First-principles data

With GGA-PBEsol, we obtain for lead tin selenide (Pb4SnSe5) (space group R-3m) (+1% isotropic strain within the (0001) plane) a volume of 28.2 Å³ per atom.